Calculated properties

Q: What does r2SCAN give for vacancy-mediated gallium diffusion in AlCTi₂ (P6₃/mmc) (replacing aluminum, with an aluminum-site vacancy as its partner) (remark: not checked against measurements)?
A: The solute–vacancy binding energy (positive = attractive) is 0.08 eV.

Task: estimate the rev-vdW-DF2//r²SCAN+rVV10 result for dicobalt hexacarbonyl tert-butylacetylene adsorbed on bare GaN(10-10) (molecular adsorption, coverage 0.55 nm⁻²) (remark: not checked against measurements; at best metastable, as a reacted form is lower in r2SCAN+rVV10).
Answer: binding energy to the surface (negative if bound) -3.57 eV

Task: estimate the r2SCAN result for cleavage through a sheet of As on Ru sites in the (0001) plane of Ru (P63/mmc) (3.95 As per nm² or 1 per 4 primitive cells of the plane, neutral cell, cut between atomic planes 2.13 Å apart, with As in the crystal before cleaving) (remark: r2SCAN probably overstates the clean faces' magnetism).
Answer: q_Bader(As) -0.02 e, minimum As-Ru distance 2.664 Å and elongation along the sheet normal -0.02 Å

Task: estimate the r²SCAN molecular dynamics result for the recoil ejection of O from the surface of (2×1) O overlayer of 0.5 ML coverage on W(110), O in threefold hollows (25° off-normal (outward) kick at a random open azimuth on the outermost O atom, 3-fold O-W bonded to the surface, 1.13 nm² surface cell at 0 K) (remark: this method missed its lab check on differences between elements' cohesive energies; from the kinematics of one elastic head-on hit from behind, so not a sputtering threshold).
Answer: kinematic minimum of the He ion energy for producing the threshold recoil 12.4 eV, kinematic minimum of the Ne ion energy for producing the threshold recoil 8.03 eV, kinematic minimum of the Ar ion energy for producing the threshold recoil 9.71 eV, kinematic minimum of the Kr ion energy for producing the threshold recoil 14.7 eV, kinematic minimum of the Xe ion energy for producing the threshold recoil 20.5 eV and electron energy Ee required to produce the threshold recoil in a head-on elastic collision 54.9 keV

Q: What does rev-vdW-DF2 give for the band of the antisymmetric C-H stretch of CH3 bonded to Si (18 modes per cell) on Si(111), with one CH3 on each top Si atom (1.2 nm² cell) (remark: not checked against measurements)?
A: The IR intensity per cell from the dynamic dipole normal to the surface is 0.0 km/mol.

Q: What does optB86b-vdW on r²SCAN geometries give for dissolved Cr in Ni₂Si (Pnma) (rich limits from the elemental reference phases or the onset of spontaneous vacancy formation, neglecting secondary compound phases) (remark: not checked against measurements)?
A: The equilibrium interstitial diffusion activation energy Q in the Ni-rich limit, measured from its lowest-energy site is 4.25 eV and the equilibrium interstitial diffusion activation energy Q in the Si-rich limit, measured from its lowest-energy site is 4.55 eV.

Q: What does rev-vdW-DF2 give for CH₃CHOH adsorbed on the (111) surface of Rh precovered with 2.5 Me-amd per nm² (1.57 nm² cell, Me-amd: N,N'-dimethylacetamidinate)?
A: The q_ads (Bader) is -0.13 e, the ΔΦ_ads is -0.04 eV and the highest unscaled harmonic adsorbate frequency ω_max is 3303 cm-1.

Task: estimate the r²SCAN on HSE06 geometries result for Bi on Ga's site in beta-Ga2O3 (C2/m) (charge +1, spin 1/2, on the Ga site with 6 O at a mean 2.00 Å, about Cs symmetry).
Answer: total net spin on bismuth atoms 0.20 electrons, total net spin on gallium atoms 0.04 electrons and total net spin on oxygen atoms 0.76 electrons

Q: What does r2SCAN give for polar orthorhombic (Pca21) Hf0.75Zr0.25O2 with Ti on 3.12% of the cation sites (stress-free, one quasi-random Hf23Zr8TiO64 cell) (remark: not checked against measurements)?
A: The unit-cell parameter a is 5.254 Å, the lattice parameter b is 5.031 Å and the c lattice parameter is 5.062 Å.

Task: estimate the LAK + defect scattering theory result for an added Rh atom in CoSi₂ (Fm3̄m) (Co-site kick-out, with the displaced Co kept in the cell) (remark: not checked against measurements; less reliable, as a host atom has left its site).
Answer: specific residual resistivity (dilute limit) 9.62 μΩ cm per at.%

Task: estimate the r²SCAN on r²SCAN+rVV10 geometries result for intact adsorbed acetic acid on amorphous Ta₂O₅ with 4.7 OH groups/nm² (surface coverage 0.79 nm⁻²) (remark: one small patch, and a learned potential made the glass; the surface is metastable, as it has a lower form; at best metastable, as a reacted form is lower).
Answer: adsorbate-induced VL shift vs. the surface before adsorption -0.19 eV

Task: estimate the rev-vdW-DF2 result for the band of the Hf-Cl stretch of Cl bonded to Hf (one mode per cell) at the reacting site after the step Zn-O-H* + HfCl4 → Zn-O-HfCl3* + HCl (earlier: ZnMe2 binds at O-H and loses Me as CH4, then H2O replaces the grafted group's Me with OH, releasing CH4) on SiO₂(101) (α-cristobalite, 4.9 single silanols/nm²) (A_cell = 1.6 nm²) (remark: the product may have lower forms).
Answer: mean internuclear distance r of the bonds taking part in the stretch 2.370 Å

Q: What does rev-vdW-DF2 give for solid In(C13H25N2)(Me)2 (C13H25N2 has SMILES CC(=CC(C)=NC(C)(C)C)[N-]C(C)(C)C) (molecular crystal, space group Fdd2, 2 formula units per primitive cell, hypothetical packing copied from the Al analogue) (remark: this method missed its lab check on differences between like compounds; the real compound may be bridged, and far less volatile; this functional's sublimation energies depend on the pseudopotentials)?
A: The sublimation energy excluding zero-point and thermal contributions is 114.8 kJ mol⁻¹, the sublimation enthalpy at 298 K from the static energy with a −2RT correction is 109.9 kJ mol⁻¹, the rigid-molecule static sublimation energy (in-crystal molecular geometry) is 115.9 kJ mol⁻¹ and the ΔE_relax (isolated molecule, crystal geometry → optimized geometry) is -1.1 kJ mol⁻¹.

Task: estimate the PBEsol ΔSCF on HSE06 geometries result for a Si atom (bonded to 2 O at 1.59 to 1.92 Å and 2 C at 1.86 to 1.87 Å; 1.9 Å from the defect's centre; 0.6 Å into the 4H-SiC from the interface at the Si face (0001) of 4H-SiC) at a C vacancy (charge +2; 1.3 Å into the 4H-SiC from the interface at the Si face (0001) of 4H-SiC) in a stack of SiO₂ on the polar planes of SiC (4H polytype) (remark: atoms' shifts narrowly missed their lab check; one small model of the interface; atoms move off their sites; the frozen core made Si's shifts 12% too large in test molecules).
Answer: Si 2p binding energy minus its average over interior sites of the 4H-SiC without the defect 2.43 eV, initial-state Si 2p CLS vs. the mean line of the defect-free 4H-SiC interior 2.08 eV and screening contribution to the Si 2p binding-energy shift, referenced to the average peak position inside the 4H-SiC without the defect 0.35 eV

Q: What does RPBE ΔSCF on r²SCAN+rVV10 geometries give for a surface Si atom (bonded to 4 Ni and Si, and to C of the adsorbate; 0.1 Å above the adsorbate-free surface's top heavy atom) beside intact adsorbed CF3 on bare NiSi(010), in the setting Pnma, whose b is the shortest axis (coverage 0.89 per nm²) (remark: its lab check passed, but had no case like this; the thin slab distorts; the surface is metastable, as it has a lower form; at best metastable, as a reacted form is lower)?
A: The binding energy of the Si 2p3/2 photoemission line (zero at the Fermi level, calibrated using one measured line) is 99.42 eV and the Si 2p3/2 binding energy shift relative to the substrate peak is -0.25 eV.

Q: What does RPBE//r²SCAN+rVV10 give for the reaction O-H* + TiCl4 → O-TiCl3* + HCl (first ligand exchange) on O-terminated TiN(111) (O in all next-layer N positions) with H on one O in three (lateral cell area of 0.93 nm²) (remark: not checked against measurements)?
A: The ΔE_ads before reaction (negative if bound) is 0.60 eV, the reaction energy for the lowest-energy site found, between separated reactants and separated products is 0.58 eV and the energy of reaction from isolated reactants to adsorbed products, before any product desorbs is 0.47 eV.

Task: estimate the HSE06 result for an interstitial Na atom near the interface of a Si₄O₅N₂ layer on Si(001) (1.4 Å into the amorphous Si4O5N2 from interface 2, bonded to 6 O at charge +1) (remark: one site in one model).
Answer: net spin moment of the cell at charge +1 0.00 μB, distance from the Na atom to its nearest bonded neighbor, O, in the +1 charge state 2.259 Å and q_IAO(Na), charge state +1 0.82 e

Q: What does r²SCAN on HSE06 geometries give for the tantalum–strontium complex (Ta_Zr–Sr_Zr) in monoclinic O₂Zr (P2₁/c) (charge -2, spin 1/2, about C1 symmetry, nucleus: Zr with 7 O at 1.99 to 2.32 Å, 3.92 Å from the atom with the most spin)?
A: The Voronoi spin population of the atom is 0.044 electrons.

Task: estimate the optB88-vdW on rev-vdW-DF2 geometries result for an ordered monolayer of the phosphonic acid C11H26NO3P (R-PO(OH)2 → RPO3H* + ½ H2, R = 11-aminoundecyl) on clean copper (100) surface (remark: this kind of calculation missed its lab check; at one density or more, a proton has passed between the heads, so the equation gives their average form).
Answer: most favourable monolayer density in terms of energy per molecule (of 3.94, 4.51 and 5.26) 4.51 molecules/nm²

Q: What does ωB97X-D3(BJ) give for the gas-phase protonolysis CpNi(NO) + HI → NiI(NO) + CpH (remark: spin-contaminated)?
A: The length of the reacting Ni–C bond in the first reactant is 2.14 Å, the Mayer's bond order for the reacting nickel-carbon bond in the first-listed reactant is 1.74 and the Hirshfeld charge q_Ni in reactant 1 is 0.17 e.

Q: What does HSE06 give for an As dangling bond (backed by one Al, one Ga and one In) with added SH near the interface of Al2O3 on As-terminated In0.5Ga0.5As(001) (interface 1 (Al₂O₃ on the upper As-terminated In₀.₅Ga₀.₅As(001) face), 1.1 Å into the In₀.₅Ga₀.₅As) (remark: one site in one model; the site was built around H, so may be tight; a lower structure may be missing; the passivant doesn't stay bonded at the defect; the defect moves or rebonds away from this site; not checked against measurements)?
A: The binding energy (positive if bound) relative to a free SH radical, charge 0 before and after is 2.30 eV, the binding energy (bound if positive) w.r.t. the free SH radical, p-type limit with EF at the VBM of In₀.₅Ga₀.₅As is 1.74 eV, the energy released on binding a free SH radical, Fermi level at the middle of the In₀.₅Ga₀.₅As band gap is 2.00 eV and the SH removal energy to a free SH radical with EF at the In₀.₅Ga₀.₅As conduction-band minimum is 2.26 eV.

Task: estimate the HSE06 result for the magnesium–boron complex (Mg_Si–B_Si) in beta-N₄Si₃ (most stable geometry for each charge state) (remark: the supercell may bias an open shell's anisotropy; not checked against measurements).
Answer: strain derivative of the formation energy in charge state 0 under tensile biaxial strain in the (001) plane -321 meV/%, rate of change of the formation energy with uniaxial-stress tensile strain along [100], q = 0, lowest value over orientations -136 meV/% and highest slope of formation energy vs. tensile strain among defect orientations, uniaxial stress along [100], charge 0 -23 meV/%

Q: What does ωB97M-V/C-PCM//B3LYP-D4 give for the aqueous oxidation of the Ge-Ge bond of Ge(OH)3-GeH3 (a cluster model of germanium) by H2O2 with F⁻ (3 further explicit waters, etchant at 1 mol/L, its parts already together, multistep oxidation) (remark: this method missed its lab check; probably too high, as this functional overestimates saddles with a long O-O bond; ωB97M-V's barriers for Ge and SiGe are far above those from measured etch rates)?
A: The free energy of activation ΔG_act (25 °C, max. rise from reactants or any prior minimum) is 105.2 kJ mol⁻¹ and the base-10 logarithm of the per-bond Eyring rate in s⁻¹ at 25 °C and a pre-associated etchant concentration of 1 mol L⁻¹ is -5.6.

Q: What does rev-vdW-DF2 give for an ordered monolayer of the phosphonic acid C11H25O4P (R-PO(OH)2 → RPO3H* + ½ H2, R = 11-hydroxyundecyl) on bare Pt(111) (5 molecules per nm², 1 per cell) (remark: this kind of calculation missed its lab check; such changes were mostly too negative; includes a rearrangement of the surface)?
A: The coating-induced work function change is -1.96 eV.

Q: What does ωB97X-D3(BJ) give for the RuF₅···HCl precursor complex on the gas-phase protolysis pathway to RuClF₄ + HF (quartet spin state)?
A: The Ru–F distance (bond broken in the reaction) is 1.85 Å, the Mayer bond order of the Ru–F bond broken in the reaction is 0.83, the H–Cl distance (bond broken in the reaction) is 1.29 Å, the Mayer bond order of the H–Cl bond broken in the reaction is 0.93, the r(Ru–Cl) for the bond made in the reaction is 2.53 Å and the Mayer bond order of the new Ru–Cl bond made by the reaction is 0.49.

Q: What does PBEsol on HSE06+D3(BJ) geometries give for Cl on S's site with added H (charge 0; spin moment 2 μB; 0.5 Å into the monolayer MoS2 from the interface; nearest its centre are Cl at 1.3 Å, H at 1.3 Å and O at 1.9 Å) in a stack of single-layer MoS₂ with an amorphous HfO₂ overlayer (remark: atoms' shifts narrowly missed their lab check; one small model of the interface)?
A: The initial-state contribution to the defect-induced O 1s binding-energy shift of an atom 1.9 Å from the defect's center is 1.68 eV, the initial-state contribution to the defect-induced S 2p binding-energy shift of an atom 2.4 Å from the defect's center is -0.01 eV, the initial-state contribution to the defect-induced S 2p binding-energy shift of an atom 2.7 Å from the defect's center is -0.18 eV, the initial-state contribution to the defect-induced Mo 3d binding-energy shift of an atom 2.9 Å from the defect's center is -0.19 eV, the initial-state contribution to the defect-induced Hf 4f binding-energy shift of an atom 3.0 Å from the defect's center is 0.53 eV and the initial-state contribution to the defect-induced O 1s binding-energy shift of an atom 3.3 Å from the defect's center is 0.14 eV.

Q: What does r2SCAN give for wurtzite-structure GaN with 25% of its cation sites occupied by Nd (cell relaxed to zero stress, single Ga₃₆Nd₁₂N₄₈ SQS, all units switched together via the layered hexagonal phase) (remark: not checked against measurements)?
A: The polarisation switching barrier is 364.7 meV per formula unit, the end-point energy difference of the switching path (final minus initial) at fixed dopant arrangement is 12.6 meV per formula unit and the spontaneous polarisation along c, taken as half the switched charge is 113.1 μC cm⁻².

Task: estimate the r2SCAN result for an O atom (bonded to 3 In and 1 Zn; 3.43 Å from the defect) at two interstitial H from a split H2 (charge 0; as one H on metal and a hydroxyl; the metals nearest to either H are Zn at 1.7 Å, Zn at 2.0 Å, In at 2.5 Å, In at 2.6 Å and In at 2.6 Å) in amorphous In-Ga-Zn oxide (In:Ga:Zn = 5:1:3) (remark: not checked against measurements; a learned potential made the glass; with the core hole its sign may differ).
Answer: O 1s binding energy shift in the initial-state approximation, relative to the O mean in the pristine film 0.29 eV and change in the atom's initial-state O 1s binding energy on introducing the defect -0.01 eV

Q: What does r²SCAN+rVV10//rev-vdW-DF2 give for HF/Al-terminated RuAl(100) with an F precoverage of 14.9 nm⁻² (lateral cell area: 1.07 nm²) (remark: the same calculation in rev-vdW-DF2 missed its lab check on clean surfaces; the surface itself rearranges)?
A: The ΔE_ads (negative for stable adsorption) is -0.37 eV.

Q: What does DD-RSH-CAM give for a hydrogen substitutional on phosphorus (H_P) in ordered In₀.₂₅Al₀.₇₅P (P4̄3m) (alloy with ordered site occupancies)?
A: The transition level (+2/0) above Ev is 1.06 eV and the transition level (+2/0) below Ec is 1.49 eV.

Q: What does HSE06 give for interstitial oxygen close to the interface between HfO₂ and GaN(0001) (5.4 Å into the GaN from interface 2, the N face, (000-1), of GaN against HfO2, bonded to 4 Ga at charge +2, bonded to 2 Ga + 1 N at charge 0) (remark: one site in one model; includes a wider rearrangement of the stack; the defect moves or rebonds away from this site; this method missed its lab check; includes rebonding)?
A: The ΔQ between the relaxed geometries of charge states +2 and 0 is 20.2 amu^½ Å.

Q: What does r²SCAN+rVV10 give for the reaction Si-O + H2S → Si-SH + H-O of one molecule with one Si-O bond in fluorosilicate glass (SiOF) with 7% F (modelled as Si36F8O68) (mean over 3 typical bonds) (remark: this method missed its lab check on reaction energies; the glass is a bond-switching model; at some sites the attacked bond doesn't fully break)?
A: The energy of the product minus that of the free molecule plus the empty glass is 1.23 eV.